hexagonal InMnO3 [P63cm, hexagonal] by r²SCAN+U -> rms thermal displacement of Mn atoms parallel to c at 298 K 0.056 Å, u_rms of Mn perpendicular to c at 298 K 0.074 Å, rms thermal displacement of In atoms parallel to c at 298 K 0.081 Å, u_rms of In perpendicular to c at 298 K 0.061 Å, rms thermal displacement of O atoms parallel to c at 298 K 0.077 Å, u_rms of O perpendicular to c at 298 K 0.078 Å
BiGeTe3 [C2/m] by r²SCAN+rVV10 -> √⟨u_a²⟩ of Bi at 298 K 0.142 Å, r.m.s. amplitude of vibration of bismuth parallel to the b axis at 298 K 0.122 Å, rms thermal displacement of Bi atoms parallel to c at 298 K 0.112 Å, √⟨u_a²⟩ of Ge at 298 K 0.150 Å, r.m.s. amplitude of vibration of germanium parallel to the b axis at 298 K 0.147 Å, rms thermal displacement of Ge atoms parallel to c at 298 K 0.131 Å
CrO8RbS2 [P-3, trigonal] by r²SCAN+U -> rms thermal displacement of Rb atoms parallel to c at 298 K 0.164 Å, u_rms of Rb perpendicular to c at 298 K 0.128 Å, rms thermal displacement of Cr atoms parallel to c at 298 K 0.092 Å, u_rms of Cr perpendicular to c at 298 K 0.069 Å, rms thermal displacement of S atoms parallel to c at 298 K 0.090 Å, u_rms of S perpendicular to c at 298 K 0.075 Å
O6SrV2 [Pnma, orthorhombic] by r2SCAN -> √⟨u_a²⟩ of O at 298 K 0.090 Å, r.m.s. amplitude of vibration of oxygen parallel to the b axis at 298 K 0.090 Å, rms thermal displacement of O atoms parallel to c at 298 K 0.102 Å
BaS2Zn [Pnma, orthorhombic] by r²SCAN+rVV10 -> √⟨u_a²⟩ of Ba at 298 K 0.139 Å, r.m.s. amplitude of vibration of barium parallel to the b axis at 298 K 0.086 Å, rms thermal displacement of Ba atoms parallel to c at 298 K 0.100 Å, √⟨u_a²⟩ of Zn at 298 K 0.110 Å, r.m.s. amplitude of vibration of zinc parallel to the b axis at 298 K 0.100 Å, rms thermal displacement of Zn atoms parallel to c at 298 K 0.099 Å
Lu2O5Zr [Cmcm, orthorhombic] by r2SCAN -> √⟨u_a²⟩ of O at 298 K 0.100 Å, r.m.s. amplitude of vibration of oxygen parallel to the b axis at 298 K 0.076 Å, rms thermal displacement of O atoms parallel to c at 298 K 0.072 Å
ScVO4 [Cmcm] by r2SCAN -> √⟨u_a²⟩ of O at 298 K 0.092 Å, r.m.s. amplitude of vibration of oxygen parallel to the b axis at 298 K 0.094 Å, rms thermal displacement of O atoms parallel to c at 298 K 0.090 Å
BaO5Pr2Zn [I4/mcm, tetragonal] by r2SCAN -> rms thermal displacement of Ba atoms parallel to c at 298 K 0.085 Å, u_rms of Ba perpendicular to c at 298 K 0.089 Å, rms thermal displacement of Pr atoms parallel to c at 298 K 0.071 Å, u_rms of Pr perpendicular to c at 298 K 0.063 Å, rms thermal displacement of Zn atoms parallel to c at 298 K 0.058 Å, u_rms of Zn perpendicular to c at 298 K 0.078 Å
Ba5Gd8Zn4O21 [I4/m] by r2SCAN -> rms thermal displacement of O atoms parallel to c at 298 K 0.089 Å, u_rms of O perpendicular to c at 298 K 0.088 Å
LiBeAs [P4/nmm] by r2SCAN -> rms thermal displacement of Li atoms parallel to c at 298 K 0.128 Å, u_rms of Li perpendicular to c at 298 K 0.153 Å, rms thermal displacement of Be atoms parallel to c at 298 K 0.102 Å, u_rms of Be perpendicular to c at 298 K 0.101 Å, rms thermal displacement of As atoms parallel to c at 298 K 0.084 Å, u_rms of As perpendicular to c at 298 K 0.084 Å
Ag2S6Sc2Ti [P-31m, trigonal] by r2SCAN -> rms thermal displacement of Ag atoms parallel to c at 298 K 0.110 Å, u_rms of Ag perpendicular to c at 298 K 0.215 Å, rms thermal displacement of Sc atoms parallel to c at 298 K 0.099 Å, u_rms of Sc perpendicular to c at 298 K 0.089 Å, rms thermal displacement of Ti atoms parallel to c at 298 K 0.118 Å, u_rms of Ti perpendicular to c at 298 K 0.098 Å
LiCaN [Pnma] by r2SCAN -> √⟨u_a²⟩ of Li at 298 K 0.119 Å, r.m.s. amplitude of vibration of lithium parallel to the b axis at 298 K 0.098 Å, rms thermal displacement of Li atoms parallel to c at 298 K 0.105 Å, √⟨u_a²⟩ of Ca at 298 K 0.078 Å, r.m.s. amplitude of vibration of calcium parallel to the b axis at 298 K 0.082 Å, rms thermal displacement of Ca atoms parallel to c at 298 K 0.082 Å